Calculated properties

Q: What does r2SCAN disordered spins, mean field give for spinel manganous ferrite (transition: Curie)?
A: The mean-field Curie temperature from disordered local moments is 813 K.

Task: estimate the r2SCAN disordered spins, mean field result for Mn2GeTcO6 (No. 146) (transition: Curie).
Answer: mean-field Curie temperature from disordered local moments 455 K

Q: What does r2SCAN disordered spins, mean field give for Ba2CrRuO6 (No. 186) (transition: Curie)?
A: The mean-field Curie temperature from disordered local moments is 1203 K.

Q: What does PBE disordered spins, mean field give for PbMn2ZrO6 (No. 26) (transition: Curie)?
A: The mean-field Curie temperature from disordered local moments is 418 K.

Q: What does r2SCAN disordered spins, mean field give for CrTiO3 (No. 9) (transition: Curie)?
A: The mean-field Curie temperature from disordered local moments is 891 K.